LaIrTe in Pnma, no spin
functional: r²SCAN
ρ$_{calc}$: 10.23 g/cm3
atomisation energy per atom: 5.51 eV atom⁻¹
density of states at the Fermi energy: 0.183 per eV per atom

FeBe$_3$ in R$\bar{3}$m
functional: r²SCAN
ρ$_{calc}$: 4.02 g/cm3
atomisation energy per atom: 4.14 eV atom⁻¹
density of states at the Fermi energy: 0.185 per eV per atom

ordered AuI$_{2.5}$Br$_{0.5}$ in P1
functional: r2SCAN+rVV10
ρ$_{calc}$: 6.39 g/cm3
signed distance to the hull of all other phases (positive above): 14 meV/atom
atomisation energy per atom: 2.07 eV atom⁻¹

Lu$_6$MnTe$_2$ in P$\bar{6}$2m
functional: r²SCAN
ρ$_{calc}$: 9.91 g/cm3
signed distance to the hull of all other phases (positive above): -7 meV/atom
atomisation energy per atom: 4.38 eV atom⁻¹
density of states at the Fermi energy: 0.57 per eV per atom

CuC$_6$N$_2$H$_8$Cl in C2/c
functional: r2SCAN+rVV10
ρ$_{calc}$: 1.93 g/cm3
signed distance to the hull of all other phases (positive above): 190 meV/atom
atomisation energy per atom: 4.59 eV atom⁻¹

K$_3$BiO$_4$ in P$\bar{1}$
functional: GGA-PBE
ρ$_{calc}$: 4.04 g/cm3
signed distance to the hull of all other phases (positive above): 14 meV/atom
atomisation energy per atom: 3.49 eV atom⁻¹

zavaritskite (BiOF) in P4/nmm
functional: vdW-DF-cx
ρ$_{calc}$: 9.34 g/cm3
signed distance to the hull of all other phases (positive above): -34 meV/atom
measured: density = 9 g/cm³ (zavaritskite, measured specific gravity)

La$_5$Ni$_8$Cu$_4$ in I$\bar{4}$m2
functional: r²SCAN
ρ$_{calc}$: 8.11 g/cm3
signed distance to the hull of all other phases (positive above): 105 meV/atom
atomisation energy per atom: 4.40 eV atom⁻¹
density of states at the Fermi energy: 0.37 per eV per atom

KCrCl3 in Pnma
functional: GGA-PBE
ρ$_{calc}$: 2.58 g/cm3
signed distance to the hull of all other phases (positive above): 108 meV/atom
atomisation energy per atom: 3.21 eV atom⁻¹

Bi$_2$O$_3$ in Pnma
functional: GGA-PBE
ρ$_{calc}$: 9.79 g/cm3
signed distance to the hull of all other phases (positive above): 95 meV/atom
atomisation energy per atom: 3.98 eV atom⁻¹
measured: Bi2O3 (bismite, P21/c): density = 9 g/cm³; Bi2O3 (monoclinic, P21/c): cohesive energy = 3.573 eV per atom (0 K)

Sr2CaSnSe4 in P4/mmm
functional: r²SCAN
ρ$_{calc}$: 4.66 g/cm3
signed distance to the hull of all other phases (positive above): 29 meV/atom
atomisation energy per atom: 4.23 eV atom⁻¹

BaWSiN$_4$ in I$\bar{4}$
functional: GGA-PBE
ρ$_{calc}$: 5.32 g/cm3
atomisation energy per atom: 6.06 eV atom⁻¹

Li$_5$Cu$_3$Re$_8$O$_{32}$ in P3
functional: r²SCAN
ρ$_{calc}$: 2.12 g/cm3
signed distance to the hull of all other phases (positive above): 38 meV/atom
atomisation energy per atom: 5.31 eV atom⁻¹

Sr$_5$Cu$_2$F$_{12}$ in P4/mmm
functional: r2SCAN+rVV10
ρ$_{calc}$: 4.43 g/cm3
signed distance to the hull of all other phases (positive above): 53 meV/atom
atomisation energy per atom: 5.13 eV atom⁻¹

Cs2TeI6 in Fm-3m
functional: GGA-PBE
ρ$_{calc}$: 4.34 g/cm3
signed distance to the hull of all other phases (positive above): -64 meV/atom
atomisation energy per atom: 2.14 eV atom⁻¹
measured: density = 4.7 g/cm³ (cubic)

SrIBr in Pnma
functional: r2SCAN+rVV10
ρ$_{calc}$: 4.31 g/cm3
signed distance to the hull of all other phases (positive above): 45 meV/atom
atomisation energy per atom: 3.79 eV atom⁻¹

GdBiS$_3$ in R3c
functional: r2SCAN+rVV10
ρ$_{calc}$: 5.78 g/cm3
signed distance to the hull of all other phases (positive above): 60 meV/atom
atomisation energy per atom: 4.58 eV atom⁻¹

Lu$_3$GeN in Pm$\bar{3}$m
functional: GGA-PBE
ρ$_{calc}$: 10.50 g/cm3
signed distance to the hull of all other phases (positive above): 191 meV/atom
atomisation energy per atom: 5.23 eV atom⁻¹
density of states at the Fermi energy: 0.58 per eV per atom

KNd$_2$CuS$_4$ in Cmcm
functional: r2SCANh
ρ$_{calc}$: 4.37 g/cm3
signed distance to the hull of all other phases (positive above): -12 meV/atom

TiVMn in P4/nmm
functional: r²SCAN
ρ$_{calc}$: 6.01 g/cm3
atomisation energy per atom: 4.28 eV atom⁻¹
density of states at the Fermi energy: 0.983 per eV per atom

Ni$_5$Ga$_3$ in Pbam, no spin
functional: r²SCAN
ρ$_{calc}$: 9.08 g/cm3
atomisation energy per atom: 4.33 eV atom⁻¹
density of states at the Fermi energy: 0.528 per eV per atom

CsGa27Ge25Te26 in R3
functional: r2SCAN+rVV10
ρ$_{calc}$: 4.82 g/cm3
signed distance to the hull of all other phases (positive above): 49 meV/atom
atomisation energy per atom: 3.41 eV atom⁻¹

CdCl2-type NiBr$_2$
functional: r²SCAN
ρ$_{calc}$: 4.89 g/cm3
signed distance to the hull of all other phases (positive above): -317 meV/atom
atomisation energy per atom: 3.14 eV atom⁻¹
measured: density = 5.098 g/cm³ (300 K), cohesive energy = 2.96 eV per atom (heats of formation)

ordered Sr$_{0.5}$Ca$_{0.5}$FeO$_2$ in I$\bar{4}$2m
functional: r2SCAN+U+rVV10
ρ$_{calc}$: 4.78 g/cm3
signed distance to the hull of all other phases (positive above): 38 meV/atom

(C$_4$H$_4$N$_2$)(CNBr)$_2$ in C2/m
functional: r2SCAN+D4
ρ$_{calc}$: 2.08 g/cm3
signed distance to the hull of all other phases (positive above): 459 meV/atom

KGeOsO$_5$ in C2/c
functional: r²SCAN
ρ$_{calc}$: 6.01 g/cm3
atomisation energy per atom: 4.90 eV atom⁻¹

Fe$_3$O$_5$ in C2/c
functional: r2SCAN+U
ρ$_{calc}$: 4.98 g/cm3

K$_2$PtI$_2$F$_2$ in Immm
functional: r²SCAN
ρ$_{calc}$: 4.54 g/cm3
signed distance to the hull of all other phases (positive above): 111 meV/atom
atomisation energy per atom: 3.32 eV atom⁻¹

IrOs$_2$O$_6$ in P4$_2$/mnm
functional: r²SCAN
ρ$_{calc}$: 11.60 g/cm3
atomisation energy per atom: 5.53 eV atom⁻¹
density of states at the Fermi energy: 0.484 per eV per atom

NdMg in Pm$\bar{3}$m
functional: r²SCAN
ρ$_{calc}$: 4.74 g/cm3
signed distance to the hull of all other phases (positive above): -18 meV/atom
density of states at the Fermi energy: 1.07 per eV per atom

Mn$_2$TeO$_6$ in P$\bar{3}$1c
functional: GGA-PBE
ρ$_{calc}$: 5.74 g/cm3
atomisation energy per atom: 4.48 eV atom⁻¹
measured: Mn2TeO6 (trirutile, P42/mnm): density = 5.72 g/cm³ (powder, X-ray density)

CeMn2O6 in P-31m
functional: r2SCAN+U
ρ$_{calc}$: 5.59 g/cm3
signed distance to the hull of all other phases (positive above): -5 meV/atom